Simulation summary

Calculations on a Zn atom (bonded to 3 O; to 4 O without the defect; 2.32 Å from the defect) at an O vacancy (charge 0; the missing O was bonded to 1 In, 1 Ga and 2 Zn; nearest metals Zn at 1.5 Å, Ga at 2.0 Å, Zn at 2.3 Å, In at 2.9 Å and Ga at 3.3 Å) in amorphous InGaZnO4 with LAK on r2SCAN geometries (remark: such values missed their lab check; a learned potential made the glass) yield a ⁶⁷Zn quadrupole coupling C_Q (eQV_zz/h) of 50.7 MHz.
Calculations on the Li interstitial in quartz (silica) (space group P3221) (charge 0, spin 1/2, about C1 symmetry, nucleus: O with 2 Si at 1.60 to 1.61 Å, 3.46 Å from the atom with the most spin) with DFT-HSE06 (remark: this charge is never the stable one; its structure isn't quite that of the measured centre) yield a ¹⁷O A-tensor eigenvalue of smallest magnitude of -17.5 MHz, a principal component of A(¹⁷O) with the second-largest magnitude of -17.6 MHz, a largest-magnitude principal value of the ¹⁷O hyperfine tensor of -21.7 MHz and a core contribution to the ¹⁷O Fermi contact term of 0.59 MHz.